Calculated properties

Crystal; System; Theory; Remark; Solution energy (taking up wurtzite BeO and giving off monoclinic HfO2) [eV per Be]
unsupported (001) nanosheet comprising 6 cationic layers of orthorhombic Pca21-HfO₂; polar axis along c, 1×2 cell of 52 Å² with 1 Be on Hf sites in the middle layers, 1 O vacancy, and 2 each of OH⁻ added on the positive face and H⁺ on the negative face; PBEsol on r²SCAN+rVV10 geometries; "not checked against measurements; the doped film is only metastable"; 1.973